Simulation summary

Crystal  Space group  System  Functional  Result
Ge3C  P-3m1  -  DFT-LDA  density of states within about 0.2 eV of the Fermi level 0.205 states/eV per atom; shear modulus (Hill average) 59.82 GPa; Young's modulus (Hill average) 150.3 GPa; elastic constant C11 165.3 GPa; elastic constant C12 67.79 GPa; elastic constant C13 52.73 GPa
Ba2CuNiGe6  #38  -  r2SCAN meta-GGA  density of states within about 0.2 eV of the Fermi level 0.328 states/eV per atom
ZnLaAg2  #166  lattice parameters set to MgLaAg2 values  r2SCAN meta-GGA  density of states within about 0.2 eV of the Fermi level 0.761 states/eV per atom; mean Fermi velocity 4.872 10⁵ m/s
Sc4AsSb2Bi  #10  -1.2% biaxial strain parallel to (001)  OFR2  density of states within about 0.2 eV of the Fermi level 0.164 states/eV per atom